Computed values

compound	case	method	remark	⁷¹Ga quadrupolar coupling constant C_Q [MHz]	EFG asymmetry parameter η
underdense amorphous InGaZnO4 of density 5.24 g/cm³	Ga atom (bonded to 4 O at 1.84 to 1.86 Å), defect-free, quenched sample 4	DFT (r2SCAN)	such values missed their lab check; a learned potential made the glass	8.2	0.38